| compound | symmetry | theory | capacity on filling it with Li [mAh/g] | mean voltage of filling it with Li [V] |
|---|---|---|---|---|
| CaFeF5 | C2/c | r2SCAN+U | 135 | 2.89 |